Q: What does DD-r²SCAN give for N on O's site next to interstitial H in cubic Sc2O3 (space group Ia-3) (in its lowest form at each charge) (remark: the pair may not be bound; not checked against measurements)?
A: The transition level above valence band (0/-2) is 5.23 eV, the pressure coefficient of the transition level's height above the valence band (0/-2) is 13 meV/GPa and the pressure coefficient of the transition level's depth below the conduction band (0/-2) is -5 meV/GPa.

Q: What does HSE06 on r²SCAN geometries give for an extra Ta atom in organosilicate glass (SiCOH) with CH2 as a quarter of its bridges (charge +2, Fermi level at mid-gap, mean over cells' lowest sites) (remark: not checked against measurements; the glass is a bond-switching model)?
A: The solution energy (against a free Ta atom) is -2.01 eV.